Q: What does DFT (r2SCAN) give for the SrPdIn(001) surface (No. 62) (d_slab = 8.5 Å)?
A: The work function is 2.61 eV.